tetragonal La4Ru (space group I4_1/amd, No. 141); r²SCAN+rVV10, for its lowest face; γ_s 0.79 J m⁻²; work function Φ 2.80 eV
Sc2Cu3 (space group Cmcm); r²SCAN, for its lowest face; γ_s 1.25 J m⁻²; work function Φ 3.36 eV
Y4ZrN5 (space group C2/m); r²SCAN, for its lowest face; γ_s 1.21 J m⁻²; work function Φ 1.86 eV